Calculated properties

Ca3Cu3(PO4)4 [P21/c] by DFT (r2SCAN) => electron density of states mass 12 m_e, effective density of conduction states at 300 K 1.1e+21 per cm³, distance to the next conduction band of its spin 0.00 eV, distance to the conduction bottom of the other spin 0.03 eV, hole mass 4.6 m_e, hole density of states mass 5.8 m_e
Cs2ZrI4Cl2 [No. 12] by r²SCAN+rVV10 => electron density of states mass 5.6 m_e, effective density of conduction states at 300 K 3.3e+20 per cm³, distance to the next conduction band 0.27 eV, hole mass 1.7 m_e, hole density of states mass 4.6 m_e, effective density of valence states at 300 K 2.5e+20 per cm³
Cs2Np2O7 [No. 12] by DFT (r2SCAN) => electron density of states mass 7.1 m_e, effective density of conduction states at 300 K 4.7e+20 per cm³, distance to the next conduction band of its spin 0.13 eV, hole mass 21 m_e, hole density of states mass 19 m_e, effective density of valence states at 300 K 2.1e+21 per cm³
Ca3EuBi2O [I4mm] by r²SCAN+rVV10 => electron density of states mass 0.24 m_e, effective density of conduction states at 300 K 3e+18 per cm³, distance to the next conduction band of its spin 0.70 eV, hole mass 13 m_e, hole density of states mass 11 m_e, effective density of valence states at 300 K 9.3e+20 per cm³
C26H26BrN3O3 [No. 1] by r²SCAN+rVV10 => electron density of states mass 15 m_e, effective density of conduction states at 300 K 1.4e+21 per cm³, distance to the next conduction band 1.55 eV, hole mass 19 m_e, hole density of states mass 7.7 m_e, effective density of valence states at 300 K 5.3e+20 per cm³
YAg3Sc2Se6 [No. 12] by DFT (r2SCAN) => electron density of states mass 2.0 m_e, effective density of conduction states at 300 K 7e+19 per cm³, distance to the next conduction band 0.13 eV, hole mass 0.40 m_e, hole density of states mass 0.71 m_e, effective density of valence states at 300 K 1.5e+19 per cm³
Rb2CuCoCl6 [No. 12] by r²SCAN+U => electron density of states mass 5.6 m_e, effective density of conduction states at 300 K 3.3e+20 per cm³, distance to the next conduction band of its spin 3.81 eV, distance to the conduction bottom of the other spin 1.68 eV, hole mass 1.0 m_e, hole density of states mass 1.3 m_e
Ho(TeO3)Cl [No. 62] by DFT (r2SCAN) => electron density of states mass 8.6 m_e, effective density of conduction states at 300 K 6.4e+20 per cm³, distance to the next conduction band 0.00 eV, hole mass 4.6 m_e, hole density of states mass 8.8 m_e, effective density of valence states at 300 K 6.6e+20 per cm³
Pb3O2Br2 [No. 62] by r²SCAN+rVV10 => electron density of states mass 0.97 m_e, effective density of conduction states at 300 K 2.4e+19 per cm³, distance to the next conduction band 0.00 eV, hole mass 3.4 m_e, hole density of states mass 8.4 m_e, effective density of valence states at 300 K 6.1e+20 per cm³
C8H8Cl2O6 [No. 14] by r²SCAN+rVV10 => electron density of states mass 5.4 m_e, effective density of conduction states at 300 K 3.2e+20 per cm³, distance to the next conduction band 0.13 eV, hole mass 5.0 m_e, hole density of states mass 4.8 m_e, effective density of valence states at 300 K 2.6e+20 per cm³
NiS2O6 [No. 146] by r²SCAN+U+rVV10 => electron density of states mass 19 m_e, effective density of conduction states at 300 K 2.1e+21 per cm³, distance to the next conduction band of its spin 0.14 eV, hole mass 3.6 m_e, hole density of states mass 12 m_e, effective density of valence states at 300 K 1e+21 per cm³
NaGdTe4 [P4/nbm] by r²SCAN+rVV10 => electron density of states mass 3.0 m_e, effective density of conduction states at 300 K 1.3e+20 per cm³, distance to the next conduction band of its spin 0.00 eV, hole mass 0.45 m_e, hole density of states mass 0.83 m_e, effective density of valence states at 300 K 1.9e+19 per cm³